Calculated properties

formula & symmetry & system & observed & theory & remark & EA [eV] \\
\hline
ordered Cd0.5Zn0.5O & P3m1, no. 156 & (11-20) face, 3.4 Å thick & - & HSE06@PBE & - & 4.27 \\
ordered Ga0.5Al0.5As & Pmn21, no. 31 & (110) face, 3.6 Å thick & - & HSE06@PBE & - & 4.65 \\
ordered Sn0.5Ge0.5S0.5Se0.5 & P21/m, no. 11 & nanosheet, 1-layer & - & rev-vdW-DF2 & - & 3.97 \\
zircon-type yttrium arsenate & - & (110) face, 5.0 Å thick & - & MS2 & - & 3.71 \\
BiSbSeTe2 & Cm & (010) surface, 6.4 Å film & - & LAK & - & 4.33 \\
ordered Mg0.5Zn0.5O & R-3m, no. 166 & (11-20) face, 4.6 Å thick & - & PBE0@PBE & - & 3.53 \\
Cu2GaBSe4 & I-4 & (100) surface, 13.3 Å film & - & PBEsol & - & 4.68 \\
ordered CdS0.5Se0.5 & P3m1, no. 156 & (11-20) face, 6.4 Å thick & - & HSE06+D3(BJ) & - & 3.77 \\
1T-Li2MnO2 & - & (0001) face, 15.7 Å thick & - & PBEsol+U & - & 0.51 \\
Al5N2P2As & R3m, no. 160 & (11-20) face, 5.4 Å thick & - & r2SCAN & - & 4.52 \\
SnGeSTe & R3m & (11-20) surface, 4.2 Å film & - & PBEsol & - & 3.85 \\
ordered CdSe0.4Te0.6 & Cm, no. 8 & (010) face, 4.6 Å thick & - & HSE06 & - & 3.37 \\
silicon (Si) & - & (111) face, 9.4 Å thick hydrogen-passivated film & - & PBE & - & 3.70 \\
ordered SnS1.8Se0.2 & Cm, no. 8 & nanosheet, 1-layer & - & LDA & doubtful & 5.42 \\
titanium dioxide (TiO2) & Pnma, no. 62 & (001) face, 18.0 Å thick & TiO2 (phase not stated): electron affinity 3.9 eV & PBEsol & - & 3.96 \\
HfO2 & P42/nmc & (100) surface, 3.5 Å film & HfO2 (phase not stated): electron affinity 2.5 eV & PBE0@PBE & - & 1.14 \\